Calculated properties

crystal, symmetry, method, result
La-Al-Sn compound La3Al2Sn4, "C2/m, monoclinic", r2SCAN, density of states at the Fermi energy 0.49 per eV per atom
Tl2Rh2USe6, C2/m, r2SCAN+rVV10, U 5f electron count per atom (filled states) 3.0; normalized first moment of the occupied U 5f projected density of states about E_F -1.18 eV; Se 4p electron count per atom (filled states) 4.3; normalized first moment of the occupied Se 4p projected density of states about E_F -3.66 eV
Cs2NaWCl6, Fm-3m, r2SCAN+U+rVV10, W spin moment magnitude (with SOC) 1.89 Bohr magnetons
Cu2S4SiSr, "I-42m, tetragonal", r2SCAN, ΔE_f -1.03 eV/atom
Sr-La-In compound SrLaIn2, "P4/mmm, tetragonal", r2SCAN, ρ × λ (worst axis) 23.6 ×10⁻¹⁶ Ω m²
lithium iron fluoride Li2FeF5, "C2/c, monoclinic", r2SCAN+U shifted to the HSE06 gap, refractive index extrapolated to infinite wavelength 1.49; high-frequency dielectric constant ε_∞ 2.23; index of refraction at 589 nm 1.51; double refraction at long wavelengths 0.041; Δn at 589 nm 0.044; Abbe's number 46
Ta-Pd-Zn compound TaPd12Zn3, "P4/mmm, tetragonal", r2SCAN, ρ × λ (worst axis) 26.3 ×10⁻¹⁶ Ω m²
Y2Ni2GaAl, Pm, r2SCAN, ρ × λ (worst axis) 20.3 ×10⁻¹⁶ Ω m²